Within r2SCAN, Hf2Nb3TiC6 in C2/m is found to have a minimum atomic pair distance r_min of 2.196 Å.
Within HSE06, Li2CaI4 in C2/m is found to have a minimum atomic pair distance r_min of 2.733 Å.